First-principles data

Q: What does rev-vdW-DF2 give for the surface reaction SiI* + H* → HI* + Si* on the Si-terminated NiSi2(111) surface (remark: not checked against measurements)?
A: The reaction energy (each species adsorbed separately) is 0.98 eV.

Q: What does ωB97X-D3(BJ) give for gaseous SnEt3Cl⁻ (doublet, anion of: chlorotriethyltin)?
A: The highest Hirshfeld spin population on one ethyl ligand is 0.20 and the Hirshfeld spin population on the Cl atom is 0.16.